Crystal	Case	Functional	Remark	Initial-state O 1s binding-energy shift (relative to its element's mean in the defect-free film) [eV]	Initial-state O 1s binding-energy shift (relative to the same atom without the defect) [eV]
non-crystalline In-Ga oxide of metal composition In:Ga = 1:5	O atom (bonded to 1 In and 2 Ga; 3.29 Å from the defect) at an O vacancy (charge +2; the missing O was bonded to 1 In and 2 Ga; nearest metals Ga at 2.1 Å, Ga at 2.3 Å, In at 2.4 Å, Ga at 3.1 Å and Ga at 3.2 Å)	r²SCAN	not checked against measurements; a learned potential made the glass; includes a lasting rearrangement of the glass; without the cell's charged background, about 0.2 eV higher per unit of positive charge; with the core hole its sign may differ	-0.05	-0.12
non-crystalline In-Ga oxide of metal composition In:Ga = 2:1	O atom (neighbours In at 2.03 Å (which has 6 O), In at 2.07 Å (5 O), In at 2.15 Å (6 O); 2.72 Å from the defect) at an O vacancy holding one H (charge +1; as H on metal; the missing O was bonded to 2 In and 2 Ga; nearest metals Ga at 1.8 Å, Ga at 2.6 Å, In at 2.7 Å, Ga at 3.5 Å and Ga at 3.5 Å)	r²SCAN	not checked against measurements; a learned potential made the glass; includes a lasting rearrangement of the glass; without the cell's charged background, about 0.2 eV higher per unit of positive charge; with the core hole its sign may differ	-0.38	-0.72
amorphous Ga2O3	O atom (neighbours Ga at 1.85 Å (which has 4 O), Ga at 1.85 Å (5 O), Ga at 2.06 Å (4 O); 2.12 Å from the defect) at an O vacancy holding two H (charge 0; as two H on metals; the missing O was bonded to 3 Ga; nearest metals Ga at 1.6 Å, Ga at 2.0 Å, Ga at 2.1 Å, Ga at 3.0 Å and Ga at 3.6 Å)	r²SCAN	not checked against measurements; a learned potential made the glass; with the core hole its sign may differ	-0.06	0.49
non-crystalline In-Zn oxide of metal composition In:Zn = 5:1	O atom (bonded to 3 In; 3.97 Å from the defect) at an O vacancy (charge +2; the missing O was bonded to 3 In and 1 Zn; nearest metals Zn at 1.3 Å, In at 2.3 Å, In at 2.4 Å, In at 2.9 Å and Zn at 3.2 Å)	r²SCAN	not checked against measurements; a learned potential made the glass; includes a lasting rearrangement of the glass; without the cell's charged background, about 0.2 eV higher per unit of positive charge; with the core hole its sign may differ	-0.17	-0.33
non-crystalline Ga-Zn oxide of metal composition Ga:Zn = 2:1	O atom (bonded to 2 Ga and 2 Zn; 3.35 Å from the defect) at interstitial H (charge +1; as a hydroxyl; nearest metals Ga at 2.3 Å, Ga at 2.5 Å, Ga at 2.5 Å, Ga at 2.7 Å and Zn at 2.8 Å)	r²SCAN	not checked against measurements; a learned potential made the glass; includes a lasting rearrangement of the glass; without the cell's charged background, about 0.2 eV higher per unit of positive charge; with the core hole its sign may differ	0.64	0.01
amorphous Ga-Zn oxide (Ga:Zn = 5:1)	O atom (bonded to 2 Ga and 1 Zn; 2.67 Å from the defect) at an O vacancy with one H 4.0 Å away (charge +1; as H on metal; the missing O was bonded to 3 Ga; the metals nearest to the vacant site are Ga at 1.7 Å, Ga at 2.1 Å, Ga at 2.4 Å, Ga at 3.0 Å and Ga at 3.4 Å)	r²SCAN	not checked against measurements; a learned potential made the glass; includes a lasting rearrangement of the glass; without the cell's charged background, about 0.2 eV higher per unit of positive charge; with the core hole its sign may differ	0.07	0.01
non-crystalline In-Ga oxide of metal composition In:Ga = 1:1	O atom (bonded to 2 In and 1 Ga; 2.89 Å from the defect) at an O vacancy with one H 2.1 Å away (charge -1; as H on metal; the missing O was bonded to 3 Ga; the metals nearest to the vacant site are Ga at 1.7 Å, In at 1.7 Å, Ga at 2.7 Å, Ga at 3.3 Å and Ga at 3.4 Å)	r²SCAN	not checked against measurements; a learned potential made the glass; metals trap two of the electrons, and in HSE06 such forms are almost never as stable as charge +1; includes a lasting rearrangement of the glass; without the cell's charged background, about 0.2 eV higher per unit of positive charge; with the core hole its sign may differ	-0.24	-0.17